DFT results

| Compound | Space group | Method | Result |
|---|---|---|---|
| Au4GeSb3 | No. 221 | r²SCAN | bulk modulus 93 GPa |
| PbCaK2Br6 | No. 225 | PET-OMAD-S (machine-learned potential) | lowest optical phonon frequency at Γ (imaginary shown as negative) -53.75 cm-1 |